Computed values

1. Rb2NiMnBr6 (space group Fm-3m), compare: mixture: PBEsol against the same mixture E(compound) − E(competing-phase mixture) in PBEsol 11 meV per atom
2. K4RhO4 (space group I4/m), compare: mixture: PBEsol against the same mixture E(compound) − E(competing-phase mixture) in PBEsol -47 meV per atom
3. cubic yttrium dodecaboride (space group Fm-3m, cubic), compare: mixture: PBEsol against the same mixture E(compound) − E(competing-phase mixture) in PBEsol -21 meV per atom
4. monoclinic IrNiW (space group P2_1/m, monoclinic), compare: mixture: PBEsol against the same mixture E(compound) − E(competing-phase mixture) in PBEsol 30 meV per atom
5. tetragonal ordered In0.5Al0.5N (space group I-42d, tetragonal), compare: mixture: PBEsol against the same mixture E(compound) − E(competing-phase mixture) in PBEsol 29 meV per atom
6. PbLuO2F (space group Pnma), compare: mixture: PBEsol against the same mixture E(compound) − E(competing-phase mixture) in PBEsol 37 meV per atom
7. cubic barium yttrium tantalate (space group Fm-3m, cubic), compare: mixture: PBEsol against the same mixture E(compound) − E(competing-phase mixture) in PBEsol -70 meV per atom
8. orthorhombic B2BeC2 (space group Pmmn, orthorhombic), compare: mixture: PBEsol against the same mixture E(compound) − E(competing-phase mixture) in PBEsol 34 meV per atom
9. rhombohedral Al2MnNiO6 (space group R3, rhombohedral), compare: mixture: PBEsol against the same mixture E(compound) − E(competing-phase mixture) in PBEsol 44 meV per atom
10. orthorhombic magnesium silver antimonide (space group Cmcm, orthorhombic), compare: mixture: PBEsol against the same mixture E(compound) − E(competing-phase mixture) in PBEsol 25 meV per atom
11. orthorhombic Cd2LaPt (space group Cmcm, orthorhombic), compare: mixture: PBEsol against the same mixture E(compound) − E(competing-phase mixture) in PBEsol -29 meV per atom
12. hexagonal Ge3KNbO9 (space group P-6c2, hexagonal), compare: mixture: PBEsol against the same mixture E(compound) − E(competing-phase mixture) in PBEsol 31 meV per atom
13. GdGaAl (space group P-6m2), compare: mixture: PBEsol against the same mixture E(compound) − E(competing-phase mixture) in PBEsol 18 meV per atom
14. monoclinic H5MgTa3 (space group Cm, monoclinic), compare: mixture: PBEsol against the same mixture E(compound) − E(competing-phase mixture) in PBEsol -7 meV per atom
15. rhombohedral AsBiY2 (space group R-3m, rhombohedral), compare: mixture: PBEsol against the same mixture E(compound) − E(competing-phase mixture) in PBEsol 23 meV per atom
16. cubic ordered NiGa0.5Al0.5 (space group Fm-3m, cubic), compare: mixture: PBEsol against the same mixture E(compound) − E(competing-phase mixture) in PBEsol 4 meV per atom
17. Cd2Pt2O7 (space group Fd-3m), compare: mixture: PBEsol against the same mixture E(compound) − E(competing-phase mixture) in PBEsol -29 meV per atom
18. SrCuAs (space group P63/mmc), compare: mixture: PBEsol against the same mixture E(compound) − E(competing-phase mixture) in PBEsol -91 meV per atom
19. trigonal CuLuTe2 (space group P3m1, trigonal), compare: mixture: PBEsol against the same mixture E(compound) − E(competing-phase mixture) in PBEsol 36 meV per atom
20. tetragonal In2NaPS2 (space group I-4m2, tetragonal), compare: mixture: PBEsol against the same mixture E(compound) − E(competing-phase mixture) in PBEsol 55 meV per atom
21. tetragonal Na2S4SnZn (space group I-4, tetragonal), compare: mixture: PBEsol against the same mixture E(compound) − E(competing-phase mixture) in PBEsol 42 meV per atom
22. LaNi2SbO6 (space group P63/m), compare: mixture: PBEsol against the same mixture E(compound) − E(competing-phase mixture) in PBEsol 12 meV per atom
23. monoclinic Hf2N6Zr3 (space group C2/m, monoclinic), compare: mixture: PBEsol against the same mixture E(compound) − E(competing-phase mixture) in PBEsol 28 meV per atom
24. BaCaCl4 (space group C2/c), compare: mixture: PBEsol against the same mixture E(compound) − E(competing-phase mixture) in PBEsol 10 meV per atom